First-principles data

* one Se atom on free-standing graphene with a trivacancy: r²SCAN+rVV10 (remark: bonds of the sheet break open; only between two bound sites, not for getting free; assumes that the spin changes freely) zero-point correction to the barrier to pass through the sheet from where it lands -0.01 eV